DFT results

crystal & theory & remark & Griffith work of fracture to the crystal's plain, relaxed surfaces [J/m2] \\
\hline
Σ33 [11̄0] symmetrical tilt boundary with a (118) boundary plane in f.c.c. copper & r2SCAN meta-GGA & not checked against measurements; a lower structure may exist; may depend on the cell's size & 2.96 \\